Computed values

1L CuInP$_{2}$S$_{6}$ (CuInP$_{2}$S$_{6}$ structure type), at +1% biaxial strain, in a form with the mobile ion in the middle plane, moved towards the other metal, on the polar form's lattice | r2SCAN (remark: not checked against measurements) | total energy referenced to the polar configuration: 275.27 meV per 10-atom cell